Computed values

LAK on r2SCAN geometries gives a Ga atom (bonded to 4 O at 1.79 to 1.89 Å) in non-crystalline InGaZnO4 (defect-free, quenched sample 1) (remark: such values missed their lab check; a learned potential made the glass) a ⁷¹Ga QCC (C_Q) of 16.3 MHz.